First-principles data

NbOI2 (C2)
functional: r²SCAN
ε_∞: 6.21
lowest optical phonon frequency: 54 1/cm
maximum zone-center phonon frequency with LO-TO splitting: 751 1/cm
maximum principal value of the niobium Born effective charge tensor: 7.70 e
largest principal refractive index: 2.86